{"formula": "amorphous Hf2Si2O5N2", "case": "reaction Si-O + NH3 → Si-NH2 + H-O of one molecule with one Si-O bond, at one 1.61 Å bond picked for a low transition state, with the attacked Si bonded to 3 O and 1 N, and the leaving O to 1 Si and 1 Hf at an angle of 166° to the bond", "xc": "r2SCAN+rVV10", "remark": "not checked against measurements; a learned potential made the glass; other bonds change too; the search is unsure in glasses with a metal", "encounter complex energy relative to the infinitely separated molecule and glass [eV]": -0.70}
{"formula": "CaMgSi2O6 in the amorphous state", "case": "reaction Mg-O + NH3 → Mg-NH2 + H-O of one molecule with one Mg-O bond, d(Mg–O) = 1.97 Å, bond selected for a low-lying product, attacked Mg 4-fold coordinated by O, leaving O bonded to 1 Si and 2 Mg, angles 112°, 125° to the bond", "xc": "rev-vdW-DF2 on r2SCAN+rVV10 geometries", "remark": "not checked against measurements; a learned potential made the glass; other bonds change too; the search is unsure in glasses with a metal", "encounter complex energy relative to the infinitely separated molecule and glass [eV]": -0.27}